Within DFT (r2SCAN), wurtzite Al0.75Sc0.25N doped with 16.7% Gd on the cation sites (fully relaxed, one Al28Sc12Gd8N48 SQS, uniform switching through the layered hexagonal (P6_3/mmc) structure) (remark: the same calculation in r2SCAN+rVV10 missed its lab check; real films switch at far lower fields) is found to have an intrinsic E_c from the steepest slope of the path (forward) of 17.2 MV/cm and an intrinsic E_c from the steepest slope of the path (backward) of 19.0 MV/cm.
Lu,Ta-codoped polar orthorhombic ZrO2 (Pca2₁) with 6.25% Lu and 6.25% Ta on the cation sites (0 GPa, one Zr28Lu2Ta2O64 quasirandom supercell, spatially uniform +P to −P switching, tetragonal pathway) was studied in r²SCAN+rVV10 (remark: this method missed its lab check; probably an upper bound; real films switch at far lower fields), where its intrinsic E_c from the steepest slope of the path (forward) equals 11.3 MV/cm and its intrinsic E_c from the steepest slope of the path (backward) equals 10.1 MV/cm.
Within r²SCAN+rVV10, polar orthorhombic (Pca21) HfO2 with Ti on 6.25% of the cation sites ((001) film at -2% biaxial strain, one quasi-random Hf30Ti2O64 cell, uniform polarization reversal through the tetragonal structure) (remark: this method missed its lab check; real films switch at far lower fields) is found to have an intrinsic E_c from the steepest slope of the path (forward) of 20.7 MV/cm and an intrinsic E_c from the steepest slope of the path (backward) of 21.1 MV/cm.
Within DFT-PBEsol, ZrO2 in space group Pca2₁ (No. 29) ((111) orientation, +2% biaxial strain, uniform P reversal, polar ↔ spacer layer exchange) (remark: the same calculation in r2SCAN+rVV10 missed its lab check; another path to the same state is lower; real films switch at far lower fields) is found to have an intrinsic E_c from the steepest slope of the path (forward) of 13.2 MV/cm and an intrinsic E_c from the steepest slope of the path (backward) of 13.3 MV/cm.
HfO2 in space group Pca2₁ (No. 29) ((001)-oriented film under 0% epitaxial (biaxial) strain, coherent polarization switching through the tetragonal phase) was studied in r²SCAN+rVV10 (remark: this method missed its lab check; real films switch at far lower fields), where its intrinsic E_c from the steepest slope of the path (forward) equals 19.0 MV/cm and its intrinsic E_c from the steepest slope of the path (backward) equals 19.1 MV/cm.
wurtzite GaN doped with 16.7% Y on the cation sites ((0001) epitaxial film, biaxial strain of -1%, alloy modelled by one Ga40Y8N48 SQS, spatially uniform P reversal passing through hexagonal BN-like layers) was studied in r²SCAN+rVV10 (remark: this method missed its lab check; real films switch at far lower fields), where its intrinsic E_c from the steepest slope of the path (forward) equals 39.9 MV/cm and its intrinsic E_c from the steepest slope of the path (backward) equals 39.7 MV/cm.
polar orthorhombic (Pca21) ZrO2 with Sm on 6.25% of the cation sites and compensating vacancies on 1.56% of the O sites (stress-free, one quasi-random Zr30Sm2O63 cell, uniform polarization reversal with the polar and spacer layers swapping roles) was studied in DFT (r2SCAN) (remark: the same calculation in r2SCAN+rVV10 missed its lab check; real films switch at far lower fields), where its intrinsic E_c from the steepest slope of the path (forward) equals 7.8 MV/cm and its intrinsic E_c from the steepest slope of the path (backward) equals 4.3 MV/cm.
Within DFT-PBEsol, polar orthorhombic (Pca21) Hf0.5Zr0.5O2 with Si on 6.25% of the cation sites (ε = -3% (biaxial), (001) film, Hf15Zr15Si2O64 SQS supercell, uniform P reversal along the tetragonal-mediated path) (remark: the same calculation in r2SCAN+rVV10 missed its lab check; real films switch at far lower fields) is found to have an intrinsic E_c from the steepest slope of the path (forward) of 20.6 MV/cm and an intrinsic E_c from the steepest slope of the path (backward) of 16.1 MV/cm.
Within DFT-PBEsol, wurtzite AlN with Be on 4.17% of the cation sites and Hf on 4.17% of the cation sites (stress-free, one quasi-random Al44Be2Hf2N48 cell, uniform polarization reversal through the layered hexagonal structure) (remark: the same calculation in r2SCAN+rVV10 missed its lab check; real films switch at far lower fields) is found to have an intrinsic E_c from the steepest slope of the path (forward) of 23.2 MV/cm and an intrinsic E_c from the steepest slope of the path (backward) of 23.1 MV/cm.
polar orthorhombic (Pca21) ZrO2 with Ti on 6.25% of the cation sites (ε = 0% (biaxial), (001) film, Zr30Ti2O64 SQS supercell, uniform P reversal along the tetragonal-mediated path) was studied in DFT (r2SCAN) (remark: the same calculation in r2SCAN+rVV10 missed its lab check; real films switch at far lower fields), where its intrinsic E_c from the steepest slope of the path (forward) equals 7.1 MV/cm and its intrinsic E_c from the steepest slope of the path (backward) equals 10.4 MV/cm.
Within DFT (r2SCAN), wurtzite GaN with Sc on 41.7% of the cation sites ((0001) film at -3% biaxial strain, one quasi-random Ga28Sc20N48 cell, uniform polarization reversal through the layered hexagonal structure) (remark: the same calculation in r2SCAN+rVV10 missed its lab check; real films switch at far lower fields) is found to have an intrinsic E_c from the steepest slope of the path (forward) of 37.9 MV/cm and an intrinsic E_c from the steepest slope of the path (backward) of 37.3 MV/cm.
wurtzite AlN doped with 8.33% La on the cation sites ((0001) epitaxial film, biaxial strain of +3%, alloy modelled by one Al44La4N48 SQS, spatially uniform P reversal passing through hexagonal BN-like layers) was studied in DFT (r2SCAN) (remark: the same calculation in r2SCAN+rVV10 missed its lab check; real films switch at far lower fields), where its intrinsic E_c from the steepest slope of the path (forward) equals 24.8 MV/cm and its intrinsic E_c from the steepest slope of the path (backward) equals 24.2 MV/cm.
Within DFT-PBEsol, polar orthorhombic HfO2 doped with 6.25% Ce (cation-site basis), dopant-ordered by filling adjacent cation planes perpendicular to the Pca2_1 c axis in turn (Pbcm-mediated uniform switching, O displaced through the metal planes, Hf30Ce2O64 supercell, no external stress) (remark: the same calculation in r2SCAN+rVV10 missed its lab check; real films switch at far lower fields) is found to have an intrinsic E_c from the steepest slope of the path (forward) of 17.0 MV/cm and an intrinsic E_c from the steepest slope of the path (backward) of 17.0 MV/cm.
polar orthorhombic (Pca21) Hf0.5Zr0.5O2 with Ti on 6.25% of the cation sites (ε = 0% (biaxial), (001) film, Hf15Zr15Ti2O64 SQS supercell, uniform P reversal along the tetragonal-mediated path) was studied in DFT (r2SCAN) (remark: the same calculation in r2SCAN+rVV10 missed its lab check; real films switch at far lower fields), where its intrinsic E_c from the steepest slope of the path (forward) equals 10.1 MV/cm and its intrinsic E_c from the steepest slope of the path (backward) equals 14.3 MV/cm.
Within DFT-PBEsol, Sc,Nb-codoped polar orthorhombic HfO2 (Pca2₁) with 12.5% Sc and 12.5% Nb on the cation sites (at zero stress, one Hf24Sc4Nb4O64 SQS realization, spatially uniform switching, roles of polar and spacer layers exchanged) (remark: the same calculation in r2SCAN+rVV10 missed its lab check; real films switch at far lower fields) is found to have an intrinsic E_c from the steepest slope of the path (forward) of 13.4 MV/cm and an intrinsic E_c from the steepest slope of the path (backward) of 15.7 MV/cm.
Within DFT-PBEsol, Ga,Nb-codoped polar orthorhombic ZrO2 (Pca2₁) with 6.25% Ga and 6.25% Nb on the cation sites (zero stress, single Zr28Ga2Nb2O64 SQS, homogeneous polarization switching via Pbcm, O ions crossing the cation planes) (remark: the same calculation in r2SCAN+rVV10 missed its lab check; real films switch at far lower fields) is found to have an intrinsic E_c from the steepest slope of the path (forward) of 13.1 MV/cm and an intrinsic E_c from the steepest slope of the path (backward) of 12.1 MV/cm.
polar orthorhombic (Pca21) ZrO2 with Ge on 6.25% of the cation sites (ε = +1% (biaxial), (111) film, Zr30Ge2O64 SQS supercell, uniform P reversal along the tetragonal-mediated path) was studied in r²SCAN+rVV10 (remark: this method missed its lab check; real films switch at far lower fields), where its intrinsic E_c from the steepest slope of the path (forward) equals 9.0 MV/cm and its intrinsic E_c from the steepest slope of the path (backward) equals 6.5 MV/cm.
Within r²SCAN+rVV10, Lu,Nb-codoped polar orthorhombic HfO2 (Pca2₁) with 3.12% Lu and 3.12% Nb on the cation sites (at zero stress, one Hf30LuNbO64 SQS realization, spatially uniform switching, roles of polar and spacer layers exchanged) (remark: this method missed its lab check; another path to the same state is lower; real films switch at far lower fields) is found to have an intrinsic E_c from the steepest slope of the path (forward) of 16.1 MV/cm and an intrinsic E_c from the steepest slope of the path (backward) of 16.4 MV/cm.
wurtzite Al0.75Sc0.25N doped with 16.7% Ga on the cation sites ((0001) epitaxial film, biaxial strain of -3%, alloy modelled by one Al28Sc12Ga8N48 SQS, spatially uniform P reversal passing through hexagonal BN-like layers) was studied in DFT (LDA) (remark: the same calculation in r2SCAN+rVV10 missed its lab check; real films switch at far lower fields), where its intrinsic E_c from the steepest slope of the path (forward) equals 41.0 MV/cm and its intrinsic E_c from the steepest slope of the path (backward) equals 41.5 MV/cm.
wurtzite GaN with Mg on 16.7% of the cation sites and Zr on 16.7% of the cation sites (stress-free, one quasi-random Ga32Mg8Zr8N48 cell, uniform polarization reversal through the layered hexagonal structure) was studied in r²SCAN+rVV10 (remark: this method missed its lab check; real films switch at far lower fields), where its intrinsic E_c from the steepest slope of the path (forward) equals 21.9 MV/cm and its intrinsic E_c from the steepest slope of the path (backward) equals 22.6 MV/cm.
Within DFT-PBEsol, Pca2₁ HfO2 with 6.25% Al on cation sites and compensating vacancies on 1.56% of O sites, dopants filling adjacent cation planes perpendicular to the b axis in turn (Pbcm-mediated uniform switching, O displaced through the metal planes, Hf30Al2O63 supercell, no external stress) (remark: the same calculation in r2SCAN+rVV10 missed its lab check; real films switch at far lower fields) is found to have an intrinsic E_c from the steepest slope of the path (forward) of 18.0 MV/cm and an intrinsic E_c from the steepest slope of the path (backward) of 18.3 MV/cm.
Within DFT (r2SCAN), Ca-doped polar orthorhombic HfO2 (Pca2₁) with Ca on 3.12% of cation sites and charge-compensating vacancies on 1.56% of O sites ((111)-oriented film at +1% epitaxial strain, biaxial, one Hf31CaO63 special quasirandom structure, uniform switching through the Pbcm phase, oxygen ions passing through the cation planes) (remark: the same calculation in r2SCAN+rVV10 missed its lab check; real films switch at far lower fields) is found to have an intrinsic E_c from the steepest slope of the path (forward) of 20.1 MV/cm and an intrinsic E_c from the steepest slope of the path (backward) of 19.2 MV/cm.
Within DFT (LDA), Mg-doped polar orthorhombic Hf0.5Zr0.5O2 (Pca2₁) with Mg on 3.12% of cation sites and charge-compensating vacancies on 1.56% of O sites (ε = -2% (biaxial), (111) film, Zr16Hf15MgO63 SQS supercell, uniform P reversal, spacer and polar layers trading places) (remark: the same calculation in r2SCAN+rVV10 missed its lab check; real films switch at far lower fields) is found to have an intrinsic E_c from the steepest slope of the path (forward) of 9.0 MV/cm and an intrinsic E_c from the steepest slope of the path (backward) of 6.1 MV/cm.
polar orthorhombic (Pca21) Hf0.5Zr0.5O2 with Ce on 6.25% of the cation sites (ε = 0% (biaxial), (001) film, Hf15Zr15Ce2O64 SQS supercell, uniform P reversal along the tetragonal-mediated path) was studied in DFT (LDA) (remark: the same calculation in r2SCAN+rVV10 missed its lab check; real films switch at far lower fields), where its intrinsic E_c from the steepest slope of the path (forward) equals 11.5 MV/cm and its intrinsic E_c from the steepest slope of the path (backward) equals 11.0 MV/cm.
Within DFT (r2SCAN), orthorhombic Pca2_1 ZrO2 with La and Ce on 6.25% and 3.12% of the cation sites and compensating V_O on 1.56% of the O sites (at zero stress, one Zr29La2CeO63 SQS realization, spatially uniform switching, roles of polar and spacer layers exchanged) (remark: the same calculation in r2SCAN+rVV10 missed its lab check; real films switch at far lower fields) is found to have an intrinsic E_c from the steepest slope of the path (forward) of 6.8 MV/cm and an intrinsic E_c from the steepest slope of the path (backward) of 5.1 MV/cm.
Within DFT (LDA), Ga,Ta-codoped polar orthorhombic ZrO2 (Pca2₁) with 6.25% Ga and 6.25% Ta on the cation sites (zero stress, single Zr28Ga2Ta2O64 SQS, homogeneous polarization switching via Pbcm, O ions crossing the cation planes) (remark: the same calculation in r2SCAN+rVV10 missed its lab check; real films switch at far lower fields) is found to have an intrinsic E_c from the steepest slope of the path (forward) of 13.5 MV/cm and an intrinsic E_c from the steepest slope of the path (backward) of 12.1 MV/cm.
Within r²SCAN+rVV10, wurtzite Al0.67Sc0.33N with substitutional Mg (8.33% of cations) and substitutional O (8.33% of anions) (fully relaxed, one Al28Sc16Mg4N44O4 SQS, uniform switching through the layered hexagonal (P6_3/mmc) structure) (remark: this method missed its lab check; real films switch at far lower fields) is found to have an intrinsic E_c from the steepest slope of the path (forward) of 10.3 MV/cm and an intrinsic E_c from the steepest slope of the path (backward) of 10.5 MV/cm.
Gd,Nb-codoped polar orthorhombic HfO2 (Pca2₁) with 12.5% Gd and 12.5% Nb on the cation sites (0 GPa, one Hf24Gd4Nb4O64 quasirandom supercell, spatially uniform +P to −P switching, tetragonal pathway) was studied in r²SCAN+rVV10 (remark: this method missed its lab check; real films switch at far lower fields), where its intrinsic E_c from the steepest slope of the path (forward) equals 9.6 MV/cm and its intrinsic E_c from the steepest slope of the path (backward) equals 12.1 MV/cm.
Within DFT (LDA), Er-doped polar orthorhombic Hf0.5Zr0.5O2 (Pca2₁) with Er on 6.25% of cation sites and charge-compensating vacancies on 1.56% of O sites (at zero stress, one Hf15Zr15Er2O63 SQS realization, spatially uniform switching, roles of polar and spacer layers exchanged) (remark: the same calculation in r2SCAN+rVV10 missed its lab check; real films switch at far lower fields) is found to have an intrinsic E_c from the steepest slope of the path (forward) of 9.5 MV/cm and an intrinsic E_c from the steepest slope of the path (backward) of 8.3 MV/cm.
polar orthorhombic (Pca21) Hf0.5Zr0.5O2 ((111) film at -2% biaxial strain, one quasi-random Hf16Zr16O64 cell, uniform polarization reversal with the polar and spacer layers swapping roles) was studied in r²SCAN+rVV10 (remark: this method missed its lab check; real films switch at far lower fields), where its intrinsic E_c from the steepest slope of the path (forward) equals 11.9 MV/cm and its intrinsic E_c from the steepest slope of the path (backward) equals 11.5 MV/cm.
Within DFT-PBEsol, In,Nb-codoped polar orthorhombic ZrO2 (Pca2₁) with 3.12% In and 3.12% Nb on the cation sites (0 GPa, one Zr30InNbO64 quasirandom supercell, spatially uniform +P to −P switching, tetragonal pathway) (remark: the same calculation in r2SCAN+rVV10 missed its lab check; real films switch at far lower fields) is found to have an intrinsic E_c from the steepest slope of the path (forward) of 10.1 MV/cm and an intrinsic E_c from the steepest slope of the path (backward) of 10.3 MV/cm.
Within DFT (r2SCAN), wurtzite AlN with 8.33% Ca and 8.33% Si on the cation sublattice ((0001) epitaxial film, biaxial strain of +3%, alloy modelled by one Al40Ca4Si4N48 SQS, spatially uniform P reversal passing through hexagonal BN-like layers) (remark: the same calculation in r2SCAN+rVV10 missed its lab check; real films switch at far lower fields) is found to have an intrinsic E_c from the steepest slope of the path (forward) of 28.3 MV/cm and an intrinsic E_c from the steepest slope of the path (backward) of 28.5 MV/cm.